Computed values

Task: estimate the DFT (PBE) result for In incorporated on the Sn sublattice (In(Sn)) (next to 4 Ge) in trigonal Sn2Ge7Si3 (space group P3m1) (In doping level: 16.7%).
Answer: theoretical ε(lowest unoccupied) − ε(highest occupied) 0.000 eV

Q: What does AM05 give for neutral Si on the Cu site (Si(Cu)) in stannite-type HgCu2SiTe4 (32 atoms/cell)?
A: The theoretical ε(lowest unoccupied) − ε(highest occupied) is 0.000 eV.